Formula	System	Functional	Remark	Energy of the reaction's starting state measured from an isolated uncharged dangling bond, H2 in vacuum and a hole at the GaN valence-band top [eV]
N dangling bond bonded to three Ga, close to the interface of SiO2 on polar GaN faces	1.0 Å into the GaN from interface 2, the N face, (000-1), of GaN against SiO2, total charge +1, reaction: N-H + H on an anion → bare N + H2	DFT-r2SCAN	one path at one site in one model; not checked against measurements	-4.12